Computed values

[rev-vdW-DF2//r2SCAN+rVV10] hydroxylated anatase TiO₂(001) with 4.7×10¹⁴ cm⁻² terminal OH groups, reaction O-H* + AlMe3 → O-AlMe2* + CH4 (first ligand exchange), 1.28 nm² surface cell (remark: not checked against measurements; includes a rearrangement after desorption; other bonds change too): E_des (product) = -0.19 eV